Calculated properties

We ran rev-vdW-DF2 on an ordered monolayer of the aminosilane C15H36N2Si (O-H* + R-SiMe2(NMe2) → O-SiMe2R* + HNMe2, R = 11-aminoundecyl) on hydroxylated α-Al2O3(0001) (15.3 bridging OH/nm²) (2-molecule cell, 3.41 molecules/nm²) (remark: this kind of calculation missed its lab check; such changes were mostly too negative) and found that its coating-induced vacuum level shift without band bending is 0.62 eV.

When an ordered monolayer of the phosphonic acid C10H6F17O3P (R-PO(OH)2 → RPO3H* + H*, R = 1H,1H,2H,2H-perfluorodecyl, H* on a surface anion) on bare rutile SnO2(110) (2.33 molecules per nm², 1 per cell) is calculated with BEEF-vdW on rev-vdW-DF2 geometries (remark: this kind of calculation missed its lab check; sensitive to the slab's thickness; such changes were mostly too negative; protons moved, so the layer isn't quite the equation's product), the coating-induced vacuum level shift without band bending is 0.09 eV.